ordered Ge0.4Sn0.6 (space group No. 160); PET-MAD-S 1.6 (machine-learned potential); formation energy from the elements: 0.0 eV per atom